Simulation summary

In the lab, LaSb (Fm-3m) shows a cohesive energy of 913 kJ/mol, or 4.73 eV per atom (heats of formation). When CsCl-type lanthanum antimonide (Pm-3m, No. 221) (spin polarisation off) is calculated with r2SCAN, the density is 6.91 g/cc, the atomisation energy per atom is 4.44 eV atom⁻¹ and the total DOS at the Fermi energy is 0.455 per eV per atom.